Calculated properties

[HSE06 hybrid DFT] hexagonal CaBaPH in P63mc, hexagonal: calculated band gap = 2.48 eV
[DFT (PBEsol)] Hf2Ir3Ni4 in C2/m: calculated band gap = 0.00 eV
[r2SCAN meta-GGA] orthorhombic CdFe5 in Cmmm, orthorhombic: calculated band gap = 0.00 eV
[HSE06 hybrid DFT] orthorhombic Al5NiPt2Co2 in Amm2, orthorhombic, uniaxial [010] strain of -1.2%: calculated band gap = 0.00 eV